Compound & Symmetry & System & Functional & Remark & Result \\
\hline
cubic GaP & F-43m & S_P at the Ga-core Lomer edge dislocation, Burgers vector 1/2⟨110⟩, line along ⟨110⟩, glide plane (001), core structure: 5/7 ring, one defect per 15.4 Å of line & r²SCAN & the crystal between the cell's cores is strongly sheared & distance from S to its nearest atom (at the core, charge +1) 2.32 Å; Löwdin charge of S (at the core, charge +1) -0.07 e; distance of its best site from the core's centre (charge +1) 3.5 Å; excess Voronoi volume of its best site in the clean core (charge +1) -6.3 % \\
cubic CSi & F-43m & S_C substitutional defect at a 30° Shockley partial with Si core, Burgers vector 1/6⟨112⟩, line along ⟨110⟩, glide plane (111), core structure: glide set, with its core atoms paired along the line, one defect per 12.3 Å of line & r²SCAN & - & distance from S to its nearest atom (at the core, charge +2) 2.15 Å; Löwdin charge of S (at the core, charge +2) -0.04 e; distance of its best site from the core's centre (charge +2) 2.7 Å; excess Voronoi volume of its best site in the clean core (charge +2) 6.6 % \\